[HSE06@PBE] CsBiF6 (R-3), (11-20) surface, 8.0 Å film: calculated minimum direct band gap = 5.583 eV
[GGA-PBEsol] (110) HfNiSi surface (F-43m, #216), film 4.0 angstroms in thickness: calculated minimum direct band gap = 0.231 eV
[optB88-vdW] cubic PdSe2: near-Fermi-level density of states (DOS, window half-width ≈ 0.4 eV) = 0.579 states/eV per atom
[r²SCAN] AlB2P3 (I-4m2): harmonic average of the effective mass of holes over crystal directions = 0.312 mₑ
[HSE03] (11-20) Si3Ge2Sn surface (P3m1, #156), 8.1 Å film with H-terminated surfaces: valence band maximum below the vacuum level = 4.87 eV
[PET-OMat-S (machine-learned potential)] GeSiCSn (R3m), neutral Sn-on-Si antisite, 28-atom cell, from the pure elements: formation energy E_f = 1.25 eV
[GGA-PBEsol] (100) Mg3SSeTe surface (Imm2, #44), film 4.3 angstroms in thickness (remark: doubtful: the cells may differ in a second way, such as a distortion that only some of them made, so their differences needn't come from the stated change): calculated minimum direct band gap = 2.457 eV
[r²SCAN] HfWO4 (P4/mmm, #123), niobium substitutional on hafnium (NbHf), 1 in every 4 substituted: near-Fermi-level density of states (DOS, window half-width ≈ 0.4 eV) = 0.759 states/eV per atom